Crystal & Case & Theory & Remark & Monolayer thickness (from the uncoated surface's top atom to the molecules', not counting H) [Å] \\
\hline
bare w-ZnO(10-10) & ordered monolayer of the phosphonic acid C6H7O3P (R-PO(OH)2 → RPO3H* + H*, R = phenyl, H* on a surface anion), molecular coverage 2.39 nm⁻², 2 per periodic cell & rev-vdW-DF2 & this kind of calculation missed its lab check; protons moved, so the layer isn't quite the equation's product & 5.8 \\
bare Ta(110) & ordered monolayer of the thiol C7H8S (R-SH → RS* + ½ H2, R = benzyl), 5.21 molecules per nm², 2 per cell & rev-vdW-DF2 & this kind of calculation missed its lab check & 7.1 \\
uncoated rutile-phase SnO2(110) & ordered monolayer of the sulfonic acid C18H38O3S (R-SO3H → RSO3* + H*, R = octadecyl, H* on a surface anion), molecular coverage 4.66 nm⁻², 2 per periodic cell & rev-vdW-DF2 & this kind of calculation missed its lab check; sensitive to the slab's thickness; not every molecule is bonded to the surface & 20.9 \\
bare TiN(100) & ordered monolayer of the sulfonic acid C4H10O3S (R-SO3H → RSO3* + ½ H2, R = butyl), 4.48 molecules per nm², 2 per cell & rev-vdW-DF2 & this kind of calculation missed its lab check & 7.1 \\
clean titanium (0001) surface & ordered monolayer of the phosphonic acid C10H6F17O3P (R-PO(OH)2 → RPO3H* + ½ H2, R = 1H,1H,2H,2H-perfluorodecyl), molecular coverage 2.25 nm⁻², 1 per periodic cell & rev-vdW-DF2 & this kind of calculation missed its lab check; r2SCAN+rVV10's magnetism here may be an artefact; without spin, though the layer may be magnetic & 10.8 \\
bare Ag(111) & ordered monolayer of the sulfonic acid C4H10O3S (R-SO3H → RSO3* + ½ H2, R = butyl), 3.97 molecules per nm², 2 per cell & rev-vdW-DF2 & this kind of calculation missed its lab check & 6.8 \\
uncoated rutile-phase GeO2(110) & ordered monolayer of the amine C18H39N (R-NH2 → RNH2*, R = octadecyl), molecular coverage 3.74 nm⁻², 2 per periodic cell & rev-vdW-DF2 & this kind of calculation missed its lab check; sensitive to the slab's thickness & 16.5 \\
clean copper (110) surface & ordered monolayer of the carboxylic acid C11H5F17O2 (R-COOH → RCOO* + ½ H2, R = 1H,1H,2H,2H-perfluorodecyl), molecular coverage 3.19 nm⁻², 2 per periodic cell & rev-vdW-DF2 & this kind of calculation missed its lab check & 13.9 \\
clean rhodium (111) surface & ordered monolayer of the alcohol C10H5F17O (R-OH → RO* + ½ H2, R = 1H,1H,2H,2H-perfluorodecyl), molecular coverage 2.68 nm⁻², 1 per periodic cell & rev-vdW-DF2 & this kind of calculation missed its lab check & 11.5 \\
bare Ir(111) & ordered monolayer of C6H6O (R-OH → RO* + ½ H2, R = phenyl), 5.24 molecules per nm², 2 per cell & rev-vdW-DF2 & this kind of calculation missed its lab check & 5.4 \\
clean niobium (110) surface & ordered monolayer of the thiol C18H38S (R-SH → RS* + ½ H2, R = octadecyl), molecular coverage 3.72 nm⁻², 2 per periodic cell & rev-vdW-DF2 & this kind of calculation missed its lab check & 17.8 \\
uncoated rutile-phase TiO2(110) & ordered monolayer of the sulfonic acid C6H6O3S (R-SO3H → RSO3* + H*, R = phenyl, H* on a surface anion), molecular coverage 2.61 nm⁻², 1 per periodic cell & rev-vdW-DF2 & this kind of calculation missed its lab check; sensitive to the slab's thickness & 4.4 \\